{"formula": "α-quartz SiO2(0001) with 9.7 geminal silanols per nm²", "case": "etch step (*O)2SiF2 + HCOOH(g) → (*O)SiF2(OCHO) + *OH (HCOOH breaking the Si-O back bond), 1.44 nm² cell", "xc": "transition-state theory on r2SCAN+rVV10", "remark": "this method missed its lab check on barriers", "lg(r/s⁻¹) per free surface site at 25 °C, starting from the gas at a pressure of 1 Torr": -18.3, "lg(r/s⁻¹) per free surface site at 250 °C, starting from the gas at a pressure of 1 Torr": -10.7, "lg(r/s⁻¹) per free surface site at 600 °C, starting from the gas at a pressure of 1 Torr": -6.6, "log10(k/s⁻¹) from the adsorbed state at 25 °C": -18.3, "log10(k/s⁻¹) from the adsorbed state at 250 °C": -5.6, "log10(k/s⁻¹) from the adsorbed state at 600 °C": 1.1}
{"formula": "o-hafnium oxide", "sg": "No. 29", "case": "silver substituting for hafnium (Ag_Hf)", "xc": "DFT-r2SCAN", "remark": "the spin is unsure", "number of unpaired spins in charge state +1": 0.0, "number of unpaired spins in charge state 0": 1, "number of unpaired spins in charge state -2": 1, "number of unpaired spins in charge state -3": 0.0, "on-site magnetic moment of Ag in the 0 charge state, integrated over the PAW sphere [μ_B]": 0.22, "on-site magnetic moment of Ag in the -2 charge state, integrated over the PAW sphere [μ_B]": 0.48}
{"formula": "amorphous BN (sp²-bonded) containing one interstitial Na atom", "case": "charge +1, mean over cells", "xc": "DFT-r2SCAN", "remark": "not checked against measurements; the glass is a bond-switching model", "migration energy barrier to a distance of 10 Å, referenced to the lowest site [eV]": 1.61}
{"formula": "Zn in place of one Co atom 0.1 Å below the Co/Si-terminated CoSi(100) surface", "xc": "RPBE on rescaled rev-vdW-DF2 geometries", "remark": "the same calculation in rev-vdW-DF2 missed its lab check on pure metals; the clean slab may be magnetic", "substitution energy of Zn for Co relative to solid Zn and ferromagnetic bulk Co [eV]": 0.53}
{"formula": "interstitial O in amorphous InGaZnO4", "case": "at a site where it rests at charge 0 as a peroxide ion, with O bonded to Ga at 2.04 Å, Zn at 2.16 Å, In at 2.27 Å, and O bonded to Ga at 2.06 Å, Ga at 2.15 Å, In at 2.42 Å", "xc": "DFT-HSE06", "remark": "a learned potential made the glass; not checked against measurements, and a related check on crystals missed; one site in one model", "(0/2-) transition level above the valence band [eV]": 1.78}
{"formula": "amorphous In-Ga oxide (In:Ga = 1:1)", "case": "O atom (bonded to 1 In and 3 Ga; 3.17 Å from the defect) at an O vacancy (charge 0; the missing O was bonded to 3 In and 1 Ga; nearest metals Ga at 1.7 Å, In at 2.0 Å, In at 2.5 Å, In at 2.7 Å and In at 3.2 Å)", "xc": "DFT-r2SCAN", "remark": "not checked against measurements; a learned potential made the glass; it may ionize in a larger cell; with the core hole its sign may differ", "initial-state ΔBE(O 1s) vs. the O mean in the defect-free film [eV]": 0.14, "O 1s binding energy shift without final-state effects, relative to the same atom in the absence of the defect [eV]": -0.07}
{"formula": "NbC (niobium carbide)", "sg": "No. 225", "case": "neutral vacant niobium site (Va_Nb), rich limits set by the pure elements or spontaneous vacancies, ignoring other compounds", "xc": "DFT-r2SCAN", "remark": "not checked against measurements", "defect formation energy (Nb-rich) [eV]": 3.11, "defect formation energy (C-rich) [eV]": 3.04}
{"formula": "O(2×2)/Ru(0001) surface with hcp-site O at 1/4 ML coverage", "case": "O atom (bonded to C and Si; one of 2 alike) of intact adsorbed Si(OEt)4, coverage 0.99 per nm²", "xc": "r2SCAN ΔSCF on r2SCAN+rVV10 geometries", "remark": "its lab check passed, but had no case like this; the hole is probably overscreened in this small cell", "oxygen 1s electron binding energy below the Fermi level after calibration against a single experimental peak [eV]": 532.61}
{"formula": "clean GaSb(110)", "case": "reaction Zn (adatom) + Ga (top layer) → Zn (top layer) + Ga (adatom) (an adatom's exchange into the top layer), 1.58 nm² cell", "xc": "r2SCAN+rVV10", "remark": "not checked against measurements", "reaction energy [eV]": 0.17}
{"formula": "4H-silicon carbide", "case": "interstitial platinum (Pt_i), in its lowest form at each charge", "xc": "DFT-HSE06", "remark": "not checked against measurements", "algebraically smallest eigenvalue of Pij, the elastic dipole tensor, in the 0 charge state (positive if the crystal expands) [eV]": 20.2, "intermediate eigenvalue of the elastic dipole tensor in charge state 0 (positive for lattice expansion) [eV]": 29.5, "maximum eigenvalue of the elastic dipole tensor Pij for q = 0 (positive = expansive) [eV]": 44.6}
{"formula": "gaseous CH3CH(CH3)CHC(CH3)CH3", "case": "10 Pa in 100 Pa of N2", "xc": "unimolecular rate theory on ωB97M-V//PBE0-D3(BJ)", "remark": "this method missed its lab check on main-group rates; faster routes may be missing", "upper bound on the total one-step unimolecular decomposition rate constant, as log10(k/s⁻¹), at 100 °C": -23.1, "upper bound on the total one-step unimolecular decomposition rate constant, as log10(k/s⁻¹), at 200 °C": -14.1, "upper bound on the total one-step unimolecular decomposition rate constant, as log10(k/s⁻¹), at 300 °C": -8.2, "upper bound on the total one-step unimolecular decomposition rate constant, as log10(k/s⁻¹), at 400 °C": -4.1, "lower bound on decomposition temperature T_dec, defined by a total one-step unimolecular rate of 0.01 s⁻¹ [°C]": 465}
{"formula": "In-Ga-Zn oxide (amorphous, 1:1:4 metal atomic ratio)", "case": "Zn atom (bonded to 4 O; 2.99 Å from the defect) at an O vacancy (charge 0; the missing O was bonded to 2 In and 2 Zn; nearest metals In at 1.8 Å, In at 2.2 Å, Zn at 2.4 Å, Zn at 3.0 Å and Zn at 3.4 Å)", "xc": "HSE06 on r2SCAN geometries", "remark": "such values missed their lab check; a learned potential made the glass; it may ionize in a larger cell", "⁶⁷Zn NMR quadrupolar coupling parameter C_Q [MHz]": -24.1}
{"formula": "TiO2 (rutile phase, 8-f.u. supercell, 5 Ti replaced with Sn)", "case": "one quasi-random cell, stress-free, space group Imm2, the ideal rutile cell's axes a ≤ b, single domain at 0 K and fixed strain", "xc": "r2SCAN+rVV10 with PBEsol's Born charges and ε∞", "remark": "this method missed its lab check; the cell is polar, so this may be a frozen ferroelectric's response; undoped rutile TiO2 comes out much too soft", "average total (electronic + ionic) dielectric constant": 30.4, "static relative permittivity along the a axis": 33.3, "b-axis static k value": 33.3, "static permittivity parallel to the c axis": 24.6}
{"formula": "bare TiN(100)", "case": "ordered monolayer of the phosphonic acid C4H11O3P (R-PO(OH)2 → RPO3H* + ½ H2, R = butyl), 3.74 molecules per nm², 1 per cell", "xc": "rev-vdW-DF2", "remark": "not checked against measurements", "grafting energy per molecule from the vapour onto the ungrafted surface (favourable when negative) [eV]": -3.29, "areal reaction energy ΔE/A (uncoated surface and gas as reference, ΔE < 0 favorable) [eV/nm²]": -12.3, "bare-substrate work function [eV]": 3.20}
{"formula": "gaseous NbI5", "case": "name: niobium pentaiodide", "xc": "ωB97M-V without VV10//ωB97X-D3(BJ)", "remark": "not checked against measurements", "isotropic static electronic polarizability [Å³]": 35.2}
{"formula": "ionizing collision of an electron with a free SOF3 molecule producing SOF2 + F⁺ + 2e", "xc": "B2GP-PLYP-D3(BJ)//ωB97X-D3(BJ)", "remark": "not checked against measurements", "thermochemical threshold Eth(0 K) [eV]": 18.24}
{"formula": "gas-phase ion-pair formation e⁻ + WCl5(OMe2) → WCl5⁻ + Me2O⁺ + e⁻", "xc": "r2SCAN-D4//ωB97X-D3(BJ)", "remark": "not checked against measurements", "thermochemical threshold Eth(0 K) [eV]": 7.13}
{"formula": "a-Ta2O5 (4.7 OH/nm²)", "case": "reaction O-H* + MoOCl4 → O-MoCl4(OH)*, 1.27 nm² cell", "xc": "optB88-vdW//r2SCAN+rVV10", "remark": "r2SCAN+rVV10 missed its lab check on barriers; one patch of a glass that a learned potential made; the slab has a lower form", "TS energy relative to separated reactants [eV]": -0.85}
{"formula": "GaF3(01-12) with one added GaF3 unit", "case": "reaction Ga* + F* + HCl(g) → GaCl* + HF(g) at the added Ga atom (originally bonded to 6 F), 2.01 nm² cell", "xc": "ωB97M-V//r2SCAN+rVV10", "remark": "not checked against measurements", "ΔE of ligand uptake [eV]": -0.36}
{"formula": "amorphous In-Ga-Zn oxide (In:Ga:Zn = 3:1:2)", "case": "In atom (bonded to 5 O at 2.07 to 2.16 Å), defect-free, quenched sample 3", "xc": "r2SCAN with semicore states", "remark": "such values missed their lab check, which had only other elements; a learned potential made the glass", "C_Q(¹¹⁵In) [MHz]": 187}
{"formula": "In-Ga-Zn oxide (amorphous, 5:1:6 metal atomic ratio)", "case": "O atom (bonded to 3 In and 1 Zn; 3.79 Å from the defect) at interstitial H (charge +1; as a hydroxyl; nearest metals Zn at 2.2 Å, Zn at 2.3 Å, Zn at 2.4 Å, In at 2.8 Å and In at 2.9 Å)", "xc": "DFT-r2SCAN", "remark": "not checked against measurements; a learned potential made the glass; without the cell's charged background, about 0.2 eV higher per unit of positive charge; with the core hole its sign may differ", "initial-state ΔBE(O 1s) vs. the O mean in the defect-free film [eV]": 0.15, "O 1s binding energy shift without final-state effects, relative to the same atom in the absence of the defect [eV]": 0.00}
{"formula": "B–O bond cleavage in the borosilicate glass cluster model [B(OH)3-OSiH3]⁻ by OH⁻ in aqueous solution", "case": "3 further explicit waters, etchant at 1 mol/L, dissociative path", "xc": "LC-ωPBE-D3(BJ)/SMD//B3LYP-D4", "remark": "this method missed its lab check; continuum solvation is poor at so high a charge", "maximum Gibbs energy rise from the reactants or any minimum to a later transition state at 25 °C [kJ/mol]": 68.3, "log10 of the pseudo-first-order Eyring rate constant per bond in s⁻¹ at 25 °C and 1 mol/L etchant": 0.8}
{"formula": "As in place of one Si atom 1.9 Å below the Si-terminated TaSi2(10-12) surface", "xc": "rev-vdW-DF2", "Δz of As from the topmost clean-surface atoms (positive outward) [Å]": -1.81, "shift of As from its lattice site [Å]": 0.10, "shortest d(As–Si) [Å]": 2.56, "shortest d(As–Ta) [Å]": 2.56, "Bader effective charge of As [e]": -0.78, "maximum host-atom displacement Δr_max [Å]": 0.25}
{"formula": "an isolated pair of neutral Ar and Pb atoms", "case": "lowest electronic state found, relative to the separate atoms", "xc": "scalar-relativistic LDA", "remark": "not checked against measurements", "interaction potential at an internuclear distance of 0.3 Å [eV]": 8530.5, "interaction potential at an internuclear distance of 0.35 Å [eV]": 5756.8, "interaction potential at an internuclear distance of 0.4 Å [eV]": 3996.3, "interaction potential at an internuclear distance of 0.45 Å [eV]": 2843.6, "interaction potential at an internuclear distance of 0.5 Å [eV]": 2078.5, "interaction potential at an internuclear distance of 0.6 Å [eV]": 1188.6}
{"formula": "Hf(OtBu)4 adsorbed on hydroxylated monoclinic ZrO2(-111), with 4.5 bridging OH per nm²", "case": "coverage 0.56 per nm², intact", "xc": "r2SCAN+rVV10", "remark": "a bond of the surface opens", "shortest bond from adsorbate O to surface Zr [Å]": 2.23, "shortest bond from adsorbate Hf to surface O [Å]": 2.17, "closest H···O hydrogen-bonding contact, surface O-H as donor [Å]": 1.91, "maximum change in Hf–O bond length upon adsorption [Å]": 0.237, "maximum change in C–O bond length upon adsorption [Å]": 0.057, "maximum change in C–C bond length upon adsorption [Å]": 0.020}
{"formula": "an Al dangling bond (backed by three N) near the interface of Si3N4 on the polar faces of Al0.25Ga0.75N", "case": "0.7 Å into the Al0.25Ga0.75N from interface 1, the metal face, (0001), of Al0.25Ga0.75N against Si3N4, total charge 0, reaction: among the atoms of Al-H + HF, a step that breaks Al-H and N-H and forms H-H", "xc": "RPBE + transition-state theory with a kT/h prefactor", "remark": "one path at one site in one model; a more direct path may be much lower; not checked against measurements", "base-10 logarithm of the reverse rate constant (s⁻¹) including zero-point energy at 125 °C": 8.2, "base-10 logarithm of the reverse rate constant (s⁻¹) including zero-point energy at 400 °C": 10.4}
{"formula": "anatase TiO2 co-doped with 2 Y and 1 W on Ti sites per 8 formula units", "case": "lowest arrangement found, stress-free, space group P1", "xc": "r2SCAN+rVV10", "remark": "not checked against measurements; the anatase cell is partly reconstructed", "O contribution to the valence band maximum": 0.94, "fractional contribution of titanium to the conduction band edge": 0.93}
{"formula": "gas-phase reaction SiCl3(StBu) → SiCl3 + StBu", "xc": "PBE0-D3(BJ)", "d(Si-S) to the leaving ligand in the reactant [Å]": 2.092, "total bond order to the leaving ligand (Wiberg-Mayer analysis)": 1.01, "relaxed force constant of the cleaved bond, before cleavage [N/m]": 267, "net charge on the dissociating ligand in the undissociated reactant from Bader analysis [e]": -0.62, "non-ZPE-corrected dissociation energy to fragments in their unrelaxed geometries [kJ/mol]": 366}
{"formula": "Y-doped zinc-blende AlN (8.33% of cations replaced)", "case": "stress-free, one quasi-random Al44Y4N48 cell", "xc": "HSE06 on r2SCAN+rVV10 geometries", "remark": "this method missed its lab check", "calculated electronic band gap (counting any defect levels) [eV]": 4.2}
{"formula": "bare Cu(111)", "case": "C atom (bonded to O and Co, and to Cu of the surface; one of 2 alike) of intact adsorbed CoCp(CO)2, coverage 1.14 per nm²", "xc": "RPBE ΔSCF on r2SCAN+rVV10 geometries", "remark": "not checked against measurements", "C 1s CLS (ref. C bonded to O and Co in gaseous Co(C5H5)(CO)2, work function of the adsorbate-free surface added) [eV]": -2.11}
{"formula": "Ia-3 phase of In2O3 with hafnium incorporated at 3.12% of its indium sites (9.5×10²⁰ dopants per cm³)", "case": "periodic array of neutral dopants, site beside 6 O, at the undoped r2SCAN lattice, site symmetry 2, no spin-orbit coupling", "xc": "HSE06 on r2SCAN geometries", "remark": "not checked against measurements; another form is close in energy, and other methods may prefer it", "electron Fermi energy referenced to the conduction band edge [eV]": 1.192}
{"formula": "one Ru atom on free-standing monolayer 1H-WS2 with a vacancy of one W and three of its S neighbours (cut from the upper face)", "xc": "RPBE on r2SCAN+rVV10 geometries", "remark": "the same calculation in r2SCAN+rVV10 missed its lab check", "adsorption energy at the most stable site, relative to the isolated atom (positive = bound) [eV]": 6.89, "energy of the lowest-energy site referenced to the adatom on the pristine sheet [eV]": -4.96}